According to transition-state theory on r2SCAN+rVV10, the reaction O-H* + Hf(NMe2)4 → O-Hf(NMe2)3* + HNMe2 (Hf(NMe2)4 = tetrakis(dimethylamido)hafnium) at a full inhibitor layer of 2,2,6,6-tetramethyl-3,5-heptanedione (enol) (bound by Hthd + OH* → C11H19O2* + H2O; 1.7 per nm²) on amorphous HfO2 with 6.7×10¹⁴ OH/cm² (surface cell area 1.19 nm², p = 10 Pa) (remark: not checked against measurements; a surface atom is drawn up, over an unknown barrier; an unconfirmed saddle; one patch of a glass that a learned potential made; with estimated vibrations) has an Ea(from adsorbed state, 250 °C) in the Arrhenius rate law of 1.83 eV, a log10 A (s⁻¹), reaction from the adsorbed state, 250 °C of 9.9, a log10 of the forward rate constant from the adsorbed state (s⁻¹) at 250 °C of -7.7, a common logarithm of the rate coefficient for the reverse process (per second) at 250 °C of 9.2 and a log10 of the reactive sticking probability at 250 °C of -21.6.